Calculated properties

Formula; Symmetry; Theory; Net magnetic moment [μB/atom]
Li4TeO5; P-1; HSE06 hybrid DFT; 0.00
Ca4YO4N; I4/mmm; r2SCAN+rVV10; 0.00
TiMo; Fd-3m; GGA-PBEsol; 0.00
HfSeS; P2_1/m; r2SCAN meta-GGA; 0.00
MnAs2O6; P-31m; r2SCAN+U; 0.00
MgH3SCl3; Pm; r2SCAN meta-GGA; 0.00
KAlH2F2; Pc; r2SCAN+rVV10; 0.00
Th2AsO3; C2/m; r2SCAN meta-GGA; 0.00
Ta5SeS; I4mm; r2SCAN meta-GGA; 0.00
CsAgIBr; Cmcm; r2SCAN+rVV10; 0.00
BiPSeS3; P-1; r2SCAN+D4; 0.00
hafnium zirconium nitride (HfZrN2); P6_3/mmc; r2SCAN meta-GGA; 0.00
BaGeH; Cmcm; r2SCAN+rVV10; 0.00
B4C; Cm; r2SCAN meta-GGA; 0.00
Sc(SCN)S; P2_1/m; r2SCAN+rVV10; 0.00
silver cadmium bromide (AgCdBr3); R3c; GGA-PBEsol; 0.00
intermetallic CaBeAl3; I4mm; r2SCAN meta-GGA; 0.00
cesium strontium arsenide (CsSrAs); Pnma; r2SCAN+rVV10; 0.00
sodium hafnium selenide (Na2HfSe3); Fddd; r2SCAN+rVV10; 0.00
ThNi2P2; P4/nmm; r2SCAN meta-GGA; 0.00
Zn2SeS; P-4m2; r2SCAN meta-GGA; 0.00
GeBr2; Pnnm; optB86b-vdW; 0.00
scandium zinc germanide (ScZnGe); Pnma; GGA-PBE; 0.00
lithium barium arsenide (Li2BaAs2); I4/mmm; r2SCAN+rVV10; 0.00